Calculated properties

| Formula | Space group | Case | Theory | Remark | Result |
|---|---|---|---|---|---|
| amorphous Al2O3 with 7.2 OH per nm² | - | C atom (in a molecule with no bond to the surface; bonded to O and Ru; one of 3 alike) of intact adsorbed tricarbonyl(2,3-dimethylbutadiene)ruthenium, coverage 0.90 per nm² | HSE06 ΔSCF on r2SCAN+rVV10 geometries | not checked against measurements; one small patch, and a learned potential made the glass; the surface is metastable, as it has a lower form | core-level C 1s binding-energy shift (relative to C bonded to O and Ru in gaseous Ru(dmbd)(CO)3) -0.14 eV |
| chlorine-doped cubic SrTiO<sub>3</sub> (space group Pm-3m), 1.23% O-site substitution, 6.2×10²⁰ cm⁻³ | - | periodic neutral impurities, r2SCAN lattice of the undoped host, spin-orbit coupling neglected | DFT (r2SCAN) | not checked against measurements; forms that distort the whole host were lower | dopant scattering potential for electrons (rms matrix element times cell volume, between states 0.54 Å⁻¹ apart and 0.04 eV from the band edge) 12 eV Å³ |
| HfO2 | Pca21 | N on O's site next to Ta on Hf's site, in its lowest form at each charge | hybrid DFT (HSE06) | its two charges lie on unlike sites or axes; not checked against measurements | transition level above valence band (+1/0) 1.61 eV; pressure coefficient of the transition level's height above the valence band (+1/0) 0 meV/GPa; pressure coefficient of the transition level's depth below the conduction band (+1/0) 8 meV/GPa |
| Ni(CH2CHCH2)Cp adsorbed on Ni/Si-terminated NiSi(111) precovered with 5.2 Cl per nm² | - | surface cell area 1.16 nm² | rev-vdW-DF2 | this method missed its lab check on clean surfaces; the search may have missed a lower arrangement of the layer; it binds differently on the clean surface | change in adsorption energy from the clean surface (positive if weaker) 1.24 eV |
| 4H-SiC | - | V<sub>C</sub>-Si<sub>C</sub> complex, 4H polytype, charge -1, C1 symmetry, local vibrational mode: the highest of 2, mainly a stretch of Si-Si, in a phonon gap | DFT (r2SCAN) | its lab check passed, but had no case like this | isotope shift of the harmonic wavenumber (³⁰Si in place of ²⁸Si at the defect's Si) -9.2 cm-1; isotope shift of the harmonic wavenumber (³⁰Si in place of ²⁸Si at a Si 2.16 Å from the defect's Si) -4.5 cm-1 |
| Al vacancy near the heterointerface of Al<sub>0.5</sub>Ga<sub>0.5</sub>N grown pseudomorphically on GaN(0001) | - | Ga-polar (0001) GaN/Al<sub>0.5</sub>Ga<sub>0.5</sub>N interface 1, 4.1 Å into the Al<sub>0.5</sub>Ga<sub>0.5</sub>N, site with 4 N bonds | DFT (r2SCAN) | one site in one model; a broken-symmetry spin state; the same calculation in HSE06 missed its lab check | effective correlation energy U (charge 0) 0.90 eV |
| Ta<sub>5</sub>N<sub>6</sub> | P6<sub>3</sub>/mcm | O<sub>i</sub>, P_H<sub>2</sub>O = P_H<sub>2</sub> = 1 bar, solid solution only, compounds not considered | PBEsol on rescaled r2SCAN geometries | not checked against measurements; the real crystal is probably full of vacancies, unlike this ideal one | log10 of the solubility in O atoms per host atom (100 °C) -48.2; log10 of the solubility in O atoms per host atom (400 °C) -27.9; log10 of the solubility in O atoms per host atom (800 °C) -18.3 |
| ZnSe | - | As<sub>Zn</sub>, net charge +1 per defect, number density 1 x 10^20/cm^3, scattering by free charge carriers excluded | r2SCAN + T-matrix and Boltzmann transport | this method missed its lab check on dopants that give free carriers; the defect's scattering is probably a little low | mean phonon-defect scattering rate from the force-constant change alone (0.5 THz) 0.44 ns⁻¹; mean phonon-defect scattering rate from the force-constant change alone (1 THz) 16 ns⁻¹; mean phonon-defect scattering rate from the force-constant change alone (1.5 THz) 120 ns⁻¹; mean phonon-defect scattering rate from the force-constant change alone (2 THz) 51 ns⁻¹; mean phonon-defect scattering rate from the force-constant change alone (3 THz) 24 ns⁻¹ |
| a free-standing (101) film of 6 cation layers cut from tetragonal (P42/nmc) ZrO2 | - | indexed on a 3.6 × 3.6 × 5.2 Å cell, bare, doped with 1 Hf for Zr per 45 Å² cell, dopants in the second cation layer | r2SCAN+rVV10 | not checked against measurements | mean effective coordination number of Hf 6.8; mean bond length of Hf 2.142 Å; mean Bader charge of Hf 2.67 e; mean change in the bond vectors far from the dopants 0.01 Å |
| ordered Ga<sub>0.5</sub>Al<sub>0.5</sub>Sb | P-4m2 | Ru<sub>Al</sub>, alloy with an ordered atomic arrangement | r2SCAN+rVV10 | this charge state isn't settled | Bader charge of the Ru atom (defect charge -1) -0.28 e |
| Al(N(CH3)2)(acac) adsorbed on Al/Cu-terminated θ-CuAl2(101) | - | acac: acetylacetonate | rev-vdW-DF2 | - | longest Al-O bond length within the adsorbate 1.83 Å; longest C-O bond length within the adsorbate 1.50 Å; Al-N bond length within the adsorbate 1.96 Å; longest C-N bond length within the adsorbate 1.49 Å |
| heterobilayer of monolayer H-MoTe<sub>2</sub> over a polar monolayer of CuBiP<sub>2</sub>S<sub>6</sub> | - | √3×√3 on 1×1 cells, rotated by 30°, the polar layer strained to fit, the polar layer's dipole towards H-MoTe2, which lies on its side with the Cu | rev-vdW-DF2 | not checked against measurements | valence band offset (H-MoTe2's edge minus the polar layer's) 0.854 eV; valence band edge of H-MoTe2 relative to the vacuum below the polar layer -5.440 eV; conduction band offset (H-MoTe2's edge minus the polar layer's) -0.024 eV; conduction band edge of H-MoTe2 relative to the vacuum below the polar layer -4.290 eV |